{"formula": "hexagonal ZnO", "sg": "P63mc", "case": "hexagonal wurtzite, uniaxial [0001] tension superimposed on a constant hydrostatic tensile preload of 2 GPa, other stresses relaxed, stress and strain zeroed after preloading", "xc": "r2SCAN meta-GGA", "min. Zn-O distance at max. stress (neighbors defined at zero strain) [angstrom]": 2, "maximum Zn–O bond length at peak stress (bonds as defined in the unstrained crystal) [angstrom]": 2.18}
{"formula": "a-InGaZnO4 slab with a surface OH concentration of 6.9 per nm²", "case": "reaction O-SnCl3* + H2O → O-SnCl2(OH)* + HCl (co-reactant's ligand exchange; following O-H* + SnCl4 → O-SnCl3* + HCl; the grafted Sn is bonded to one O and one OH of the surface), A_cell = 1.16 nm²", "xc": "HSE06-D3(BJ)//r2SCAN+rVV10", "remark": "r2SCAN+rVV10 missed its lab check on barriers; a higher saddle may lie on the way; no saddle was found; one patch of a glass that a learned potential made; other bonds change too", "barrier height ΔE‡ referenced to the adsorbed reactant state [eV]": 1.38}
{"formula": "decomposition step of surface-bound cyclic C(O)CHCH2CHCHCHCHCH to cyclic C(O)CCH2CHCHCHCHCH plus adsorbed H on Rh(100)", "xc": "RPBE//rev-vdW-DF2", "transition-state energy relative to the adsorbed reactant [eV]": 1.11}
{"formula": "α-cristobalite SiO2(101) with 2.4 OSiMe3 and 2.4 OH per nm²", "case": "C atom (in a molecule with no bond to the surface; bonded to 2 H, O and C; one of 4 alike) of intact adsorbed Si(OEt)4, coverage 0.61 per nm²", "xc": "r2SCAN on r2SCAN+rVV10 geometries", "remark": "one of several forms of this termination", "Q_Bader of C (ground state) [e]": 0.45, "Bader charge of C with the core hole (hole charge included) [e]": -0.56, "core-hole-induced increase in the adsorbate's Bader electron count (overestimates CT)": 0.06, "max–min spread in initial-state C 1s chemical shifts among like atoms [eV]": 0.14}
{"formula": "excess Rh atom in non-crystalline MgAl2O4", "case": "in charge state +1, mean value across supercells", "xc": "r2SCAN meta-GGA", "remark": "not checked against measurements; a learned potential made the glass; a lower path may be missing", "activation barrier for moving 10 Å from the ground-state site [eV]": 2.23}
{"formula": "RuAl(110)/Pca2_1-Hf0.5Zr0.5O2(001)/RuAl(110) heterostructure under short-circuit boundary conditions", "case": "8 cation planes thick, ordered alloy, CsCl-type RuAl strained to fit the film, abrupt single-domain model, polarization counted from cubic fluorite, with 1/2 O added and 1/2 H added for each outermost cation at its top interface, polarized toward the top interface", "xc": "LDA on r2SCAN+rVV10 geometries", "remark": "not checked against measurements", "change in electron barrier height at the top interface relative to the stoichiometric interface [eV]": 0.20}
{"formula": "N2H4* + CH3O* → CH3OH* + NH2NH* on HfN(100) (Hf/N termination)", "xc": "rev-vdW-DF2", "dTS(N-H), breaking bond [angstrom]": 3.35, "d(H–O) at the transition state for the incipient bond [angstrom]": 0.98, "imaginary frequency of the transition state (magnitude, rigid slab) [cm-1]": 61, "q_Bader(ads) at the TS [e]": -0.75, "change in forward activation energy on including zero-point energy [eV]": -0.04}
{"formula": "α phase of the clean GaAs(001)-c(4×4) surface", "case": "reaction CCl4(g) → CCl3* + Cl* (dissociative adsorption; CCl3 goes to the As atom and Cl to the Ga atom) at the two atoms of one dimer (bare Ga and bare As), central dimer of the block, 1.28 nm² surface cell", "xc": "r2SCAN+rVV10", "remark": "not checked against measurements", "binding energy before reaction (negative if bound) [eV]": -0.62, "reaction energy with the separated reactants as the zero of energy, to the product [eV]": -1.90}
{"formula": "Se-doped In2O3 (Ia-3, 9.5×10²⁰ cm⁻³, 3.12% of In sites substituted)", "case": "ordered neutral dopants, site CN = 6 (O neighbors), undoped-host lattice (r2SCAN), site sym. 1, w/o SOC", "xc": "r2SCAN meta-GGA", "remark": "the same calculation in HSE06 missed its lab check; another form is close in energy, and other methods may prefer it", "theoretical host band gap change from the same number of free electrons alone (jellium countercharge, no dopant atoms) [eV]": -0.020, "optical bandgap increase of the undoped host with as many excess electrons in a homogeneous neutralizing background [eV]": 1.206, "conductivity effective mass of the undoped host with an equal electron concentration in jellium [m0]": 0.388, "unscreened free-carrier plasma energy of the undoped crystal with as many electrons and a uniform neutralising background [eV]": 1.84}
{"formula": "a-In-Ga-O (cation ratio In:Ga = 3:1)", "case": "O atom (bonded to 3 In and 1 Ga; 2.97 Å from the defect) at an O vacancy (charge +2; the missing O was bonded to 2 In and 1 Ga; nearest metals In at 2.3 Å, Ga at 2.3 Å, In at 2.4 Å, Ga at 3.2 Å and In at 3.4 Å)", "xc": "HSE06 on r2SCAN geometries", "remark": "such values missed their lab check; a learned potential made the glass; includes a lasting rearrangement of the glass", "¹⁷O C_Q [MHz]": -2.93}
{"formula": "single Ge adatom on a clean WC(0001) slab terminated by W", "xc": "r2SCAN+rVV10", "nearest-neighbour distance to W at the preferred adsorption site [angstrom]": 2.52, "height above the topmost atom of the clean surface at the most stable adsorption site [angstrom]": 2.02, "Bader charge at the lowest-energy site [e]": -0.32, "unsigned Hirshfeld spin moment of the adatom in its ground-state adsorption site [μ_B]": 0.00}
{"formula": "theta-Al2O3", "case": "F_O-N_O, charge -1, spin 1/2, on the O site with 3 Al at a mean 1.83 Å and the O site with 4 Al at a mean 1.93 Å, about C1 symmetry, nucleus: N with 4 Al at 1.81 to 1.91 Å, part of the defect, 4.23 Å from the atom with the most spin", "xc": "DD-PBE0 on HSE06 geometries", "remark": "this charge is never the stable one", "isotropic part of the nitrogen-14 hyperfine tensor [MHz]": 1.75, "¹⁴N anisotropic hyperfine constant b (A∥ = a + 2b) [MHz]": 0.14, "¹⁴N NQCC [MHz]": -0.58, "local spin population from Voronoi analysis [electrons]": 0.002}
{"formula": "amorphous Ga-Zn oxide (Ga:Zn = 1:5)", "case": "Zn atom (bonded to 4 O at 1.95 to 2.09 Å) (the higher in coupling of 2 such), defect-free, quenched sample 6", "xc": "r2SCAN meta-GGA", "remark": "such values missed their lab check; a learned potential made the glass", "nuclear quadrupole coupling constant C_Q of ⁶⁷Zn [MHz]": 40.4, "asymmetry parameter of the nuclear quadrupole interaction": 0.31}
{"formula": "trigonal Ta2N", "sg": "P-31m", "case": "point defect B_i, most stable site, B takes a site of N and pushes that atom out, B next to 6 Ta, host N displaced off the lattice sites, B taken from α-rhombohedral B", "xc": "r2SCAN meta-GGA", "remark": "not checked against measurements; the lowest interstitial has a host atom off its site, which may take a high barrier to reach; in the undisturbed crystal it would dissolve less, bind to vacancies more strongly and perhaps move faster", "dissolution energy neglecting zero-point vibrations [eV]": 0.11}
{"formula": "cubic Mo3Al", "sg": "Pm-3n", "case": "isolated [110] wire in vacuum, 0.64 nm in diameter,, 15-atom Al4Mo11 repeat unit, axial transport at 300 K", "xc": "PBEsol on rescaled r2SCAN geometries", "remark": "not checked against measurements", "conductance in the ballistic limit (Fermi energy shifted by -0.2 eV) [G₀]": 1.74, "conductance in the ballistic limit (Fermi energy shifted by -0.1 eV) [G₀]": 1.25, "conductance in the ballistic limit (Fermi energy shifted by +0.1 eV) [G₀]": 2.51, "conductance in the ballistic limit (Fermi energy shifted by +0.2 eV) [G₀]": 3.04}
{"formula": "wurtzite GaN", "case": "Al_Ga-Mn_Ga, charge +1, spin 3/2, about C1 symmetry, nucleus: Mn with 4 N at 1.87 to 1.93 Å, part of the defect and with the most spin", "xc": "DD-PBE0 on HSE06 geometries", "local spin population from Voronoi analysis [electrons]": 3.005}
{"formula": "a-In-Zn-O (cation ratio In:Zn = 2:1)", "case": "O atom (neighbours In at 2.14 Å (which has 5 O), In at 2.17 Å (6 O), In at 2.19 Å (5 O), In at 2.25 Å (5 O); 2.91 Å from the defect) at an O vacancy (charge +2; the missing O was bonded to 2 In and 2 Zn; nearest metals Zn at 2.0 Å, In at 2.2 Å, Zn at 2.3 Å, In at 2.4 Å and In at 3.6 Å), smeared by 1 eV, energy axis anchored to the peak position measured for ZnO", "xc": "r2SCAN with a full core hole", "remark": "such values missed their lab check; a learned potential made the glass; includes a lasting rearrangement of the glass", "rising-edge energy at 0.25 Mb in the O K-edge absorption spectrum [eV]": 531.62, "normalized first moment of the O K-edge XAS spectrum over 528–548 eV [eV]": 538.28, "X-ray absorption peak energy Ep (O K edge, 1st of 4 peaks) [eV]": 532.9, "position of the 2nd of 4 oxygen K-edge absorption peaks [eV]": 536.5, "energy position of peak 3 of 4 in the O K-edge absorption spectrum [eV]": 540.3, "position of the 4th of 4 absorption peaks at the O K edge [eV]": 544.2}
{"formula": "reaction AlH3(N(CH3)3)* → AlH3* + N(CH3)3* on Al-terminated Al3Ta(110) precovered with 7.2 Br per nm²", "case": "slab cell with a surface area of 1.4 nm²", "xc": "r2SCAN+rVV10//rev-vdW-DF2", "remark": "the same calculation in rev-vdW-DF2 missed its lab check on clean surfaces' barriers; the layer has a lower arrangement that the search missed; the surface itself rearranges; may include a further rebuilding of the surface; the saddle is mainly another motion than the bond's breaking", "ETS − E(gas-phase reactant) [eV]": -0.51}
{"formula": "hexagonal IrAl3", "sg": "P63/mmc", "case": "Na3As-type, uniaxial tension along [2-1-10], other stress components relaxed", "xc": "r2SCAN meta-GGA", "ρv² of the slowest elastic wave at 2.5% elongation [GPa]": 42.6}
{"formula": "an extra Ru atom in amorphous SrTiO3", "case": "charge +1, Fermi level at mid-gap, mean over cells' lowest sites", "xc": "r2SCAN+rVV10 on r2SCAN geometries", "remark": "not checked against measurements; a learned potential made the glass", "incorporation energy with respect to bulk Ru [eV]": 1.86, "dissolution energy with respect to a free Ru atom [eV]": -4.81}
{"formula": "exit-channel complex of the protolysis MoH(O)2I(g) + H2(g) → MoH2(O)2(g) + HI(g)", "case": "2S+1 = 1", "xc": "ωB97X-D3(BJ)", "distance between the H and I atoms that become bonded in the reaction [angstrom]": 1.62, "Mayer bond order of the new H–I bond made by the reaction": 0.95}
{"formula": "CuI* dissociation step to Cu* + I* on θ-phase CuAl2(001), Al termination, 6.2 C2H5 per nm² precoverage", "case": "slab cell with a surface area of 1.46 nm²", "xc": "harmonic transition-state theory on rev-vdW-DF2", "remark": "this method missed its lab check on clean surfaces' barriers; the layer has a lower arrangement that the search missed; the barrier may be too high, as the path starts above the reactants' lowest state; the saddle has no imaginary mode on a rigid slab; the surface itself rearranges", "decadic logarithm of the reactive sticking coefficient at 300 °C in the absence of blocking by the layer": 0.0}
{"formula": "tetragonal HfSiO4", "sg": "I41/amd", "case": "La_Hf-V_O, charge -2, spin 1/2, about Cs symmetry, nucleus: La with 7 O at 2.32 to 2.62 Å, part of the defect, 3.41 Å from the atom with the most spin", "xc": "HSE06 hybrid DFT", "remark": "hardly checked against measurements for such a metal; the isotropic part lacks core polarization", "¹³⁹La A-tensor principal component (smallest in magnitude) [MHz]": -18.4, "middle eigenvalue of the ¹³⁹La hyperfine interaction tensor (ordered by absolute value) [MHz]": -33.0, "largest-magnitude principal value of the HFC tensor A(¹³⁹La) [MHz]": -55.9}
{"formula": "Sb2Te3", "case": "Te recoil, tetradymite structure, PKA bonded to 3 Sb, 140-atom supercell at 0 K, r2SCAN+rVV10 lattice, recoil along [0.09 0.91 -1 0.08], 16° from the nearest bond direction, impact parameter 0.8 Å with the Sb atom 2.9 Å ahead", "xc": "r2SCAN molecular dynamics", "remark": "not checked against measurements; from the kinematics of one head-on collision with a free atom", "lowest Xe ion impact energy that can deliver the threshold recoil for any residual damage [eV]": 16.4, "electron beam energy threshold for any lasting displacement damage [keV]": 601}